Q: What does rev-vdW-DF2 give for hexagonal TiB₂ (remark: not checked against measurements)?
A: The formation enthalpy is -1.09 eV per atom.
Experimentally, it has a formation enthalpy of -70 kcal/mol (hexagonal).